Ta2TiSi2C5 (P3m1) / GGA-PBEsol / lowest ω_opt(Γ) (< 0 if imaginary) 48.75 cm-1
Ca₂Cu₃Sb (#166), at the lattice parameters of Ca₂Pd₃Sb / r2SCAN+D3(BJ) / N(E) within ~0.2 eV of E_F 0.477 states/eV per atom
Ba₄MgTe₅ (#166) / r²SCAN / formation energy -1.84 eV per atom
NiAu (#129) / AM05 (remark: doubtful: it includes the strain energy of another functional's geometry) / formation energy 0.09 eV per atom